crystal; symmetry; case; functional; remark; result
CdPbSSe; R3m, No. 160; +3% equibiaxial strain in (0001); rev-vdW-DF2; -; "directional harmonic mean hole mass ⟨1/mh*⟩⁻¹ 0.551 m0; strain energy per atom 12.27 meV atom⁻¹; average in-plane stress (tensile positive) 2.659 GPa"
SnZnO2; P4mm; at 2 GPa; PBE+D3+U; doubtful; directional harmonic mean hole mass ⟨1/mh*⟩⁻¹ 0.604 m0
AlGaScN3; P3m1, No. 156; -; PBE; -; directional harmonic mean hole mass ⟨1/mh*⟩⁻¹ 0.682 m0
SnHfS3Se; P3m1, No. 156; +1.2% [1-100] uniaxial strain; rev-vdW-DF2; -; "directional harmonic mean hole mass ⟨1/mh*⟩⁻¹ 0.319 m0; strain energy per atom 1.198 meV atom⁻¹; uniaxial tensile stress (negative in compression) 1.371 GPa"
Pb2HfSnO6; P4/mmm; -; PBE; -; directional harmonic mean hole mass ⟨1/mh*⟩⁻¹ 1.675 m0
K2AuYCl6; Fm-3m; on the lattice of K2AuSbCl6; r²SCAN; -; directional harmonic mean hole mass ⟨1/mh*⟩⁻¹ 0.849 m0
Cs2FCl; P4/mbm, No. 127; -; vdW-DF-C09; -; "directional harmonic mean hole mass ⟨1/mh*⟩⁻¹ 1.216 m0; modulus of rigidity (Hill average) 12.17 GPa; E_VRH 31.16 GPa; C11 41.58 GPa; C12 13.55 GPa"
Ga3B2N5; I-4m2, No. 119; -; PBEsol; -; directional harmonic mean hole mass ⟨1/mh*⟩⁻¹ 0.515 m0
ZrHfSr2O6; P4/m, No. 83; -; PBE; -; directional harmonic mean hole mass ⟨1/mh*⟩⁻¹ 1.276 m0
HgPb3Te4; R3m, No. 160; -; PBEsol; -; directional harmonic mean hole mass ⟨1/mh*⟩⁻¹ 0.402 m0
Ga6In2Se5S3; P3m1, No. 156; +0.8% [11-20] uniaxial strain; PBE+D3(BJ); -; "directional harmonic mean hole mass ⟨1/mh*⟩⁻¹ 0.250 m0; strain energy per atom 0.340 meV atom⁻¹; uniaxial tensile stress (negative in compression) 0.627 GPa"
HgZn3S3Se; P3m1; +2% uniaxial strain along [1-100]; optB88-vdW; -; directional harmonic mean hole mass ⟨1/mh*⟩⁻¹ 0.366 m0
In2GaAlO6; Cm; +2% biaxial strain in the (001) plane; PBEsol; -; "directional harmonic mean hole mass ⟨1/mh*⟩⁻¹ 2.649 m0; strain energy per atom 5.923 meV atom⁻¹; average in-plane stress (tensile positive) 4.175 GPa"
Sn3Ge3N8; P-6; +1% uniaxial strain along [1-100]; PBEsol; doubtful; directional harmonic mean hole mass ⟨1/mh*⟩⁻¹ 1.728 m0
SiO2 (silicon dioxide); P6322, No. 182; -0.75% equibiaxial strain in (11-20); PBE; -; "directional harmonic mean hole mass ⟨1/mh*⟩⁻¹ 1.698 m0; strain energy per atom 1.003 meV atom⁻¹; average in-plane stress (tensile positive) -1.343 GPa"
Al2ScLaO6; Imm2, No. 44; -; PBEsol; -; directional harmonic mean hole mass ⟨1/mh*⟩⁻¹ 1.092 m0
SnCdO2; P4/nmm, No. 129; at a pressure of 2 GPa; optB88-vdW; -; directional harmonic mean hole mass ⟨1/mh*⟩⁻¹ 0.874 m0
BiCuTe2; Pnma, No. 62; -; r²SCAN+D3(BJ); -; directional harmonic mean hole mass ⟨1/mh*⟩⁻¹ 0.669 m0
ZrHfBa2O6; P4/mmm, No. 123; -0.8% equibiaxial strain in (110); PBEsol; doubtful; directional harmonic mean hole mass ⟨1/mh*⟩⁻¹ 1.200 m0
Bi4O3S3; P2/m, No. 10; -; PBEsol; doubtful; directional harmonic mean hole mass ⟨1/mh*⟩⁻¹ 0.233 m0
YInN2; R3m, No. 160; -; PBEsol; doubtful; directional harmonic mean hole mass ⟨1/mh*⟩⁻¹ 1.570 m0
LuYSi2O7; C2, No. 5; uniaxial strain ∥ [001]: +1.6%, transverse dimensions constant; PBEsol; -; "directional harmonic mean hole mass ⟨1/mh*⟩⁻¹ 2.793 m0; strain energy per atom 1.775 meV atom⁻¹; uniaxial tensile stress (negative in compression) 3.200 GPa"
ordered Hf0.5Zr0.5Se2; -; 2D form, both in-plane lattice constants changed by +3%; rSCAN; -; directional harmonic mean hole mass ⟨1/mh*⟩⁻¹ 0.204 m0
WMoS4; P-6m2; +1.5% biaxial strain in the (0001) plane; r²SCAN+rVV10; -; "directional harmonic mean hole mass ⟨1/mh*⟩⁻¹ 0.650 m0; strain energy per atom 7.392 meV atom⁻¹; average in-plane stress (tensile positive) 4.269 GPa"
SnCaCl4; P4/nmm, No. 129; at a pressure of 4 GPa; rev-vdW-DF2; -; directional harmonic mean hole mass ⟨1/mh*⟩⁻¹ 1.171 m0
ordered Ge2.5Si0.5N4; R-3m, No. 166; -3.6% [1-100] uniaxial strain; r²SCAN; doubtful; directional harmonic mean hole mass ⟨1/mh*⟩⁻¹ 0.791 m0
SnZrPb2O6; P4/mmm, No. 123; at a pressure of 16 GPa; LDA; -; directional harmonic mean hole mass ⟨1/mh*⟩⁻¹ 0.426 m0
PbGeO2; Cm, No. 8; at a pressure of 8 GPa; LDA; -; directional harmonic mean hole mass ⟨1/mh*⟩⁻¹ 2.051 m0
PbSnCaCl6; P312, No. 149; +2.4% equibiaxial strain in (0001); revTPSS; -; directional harmonic mean hole mass ⟨1/mh*⟩⁻¹ 0.837 m0
B6O (boron suboxide); R-3m, No. 166; -; PBEsol+D3(BJ); doubtful; directional harmonic mean hole mass ⟨1/mh*⟩⁻¹ 0.545 m0
LiC; Immm; -2.25% biaxial strain in the (100) plane; GLLB-SC; -; directional harmonic mean hole mass ⟨1/mh*⟩⁻¹ 2.613 m0
ScCs3Br6; Fm-3m, No. 225; -; PBEsol; doubtful; directional harmonic mean hole mass ⟨1/mh*⟩⁻¹ 2.361 m0